Computed values

* O<sub>6</sub>Pb<sub>2</sub>SnZr [Amm2], at p = 9 GPa: PET-OMat-S (machine-learned potential) cell volume per atom 13.8 Å3/atom